[rigid-ion Morse (force field)] TiGe2O6 (space group C2, no. 5): bulk modulus = 5 GPa
[EAM (force field)] Fe2Co6PdPtNi6 (space group I4mm): bulk modulus = 175 GPa
[PET-MAD-S 1.6+D3(BJ) (machine-learned potential)] Al2CS (space group R3m, no. 160): bulk modulus = 101 GPa
[PET-MAD-S 1.6 (machine-learned potential)] CsLaCdN2 (space group Cmc21, no. 36): bulk modulus = 58 GPa